Simulation summary

The nitrogen interstitial (N_i) in Si2Ti [Cmcm] (ground-state configuration, N adjacent to 3 Si and 2 Ti, N2 gas as the N reservoir) was studied in RPBE on rescaled r²SCAN geometries (remark: not checked against measurements), where its solution energy (without zero-point energy) equals 1.47 eV and its solution energy (with zero-point energy from r2SCAN) equals 1.51 eV.
a 4-atom antimony nucleus on the clean GaAs(110) surface (prior to any reaction with the substrate) was studied in rev-vdW-DF2 (remark: the same calculation in r2SCAN+rVV10 missed its lab check), where its energy of the heaped or upright form less the flat-lying form equals 0.65 eV.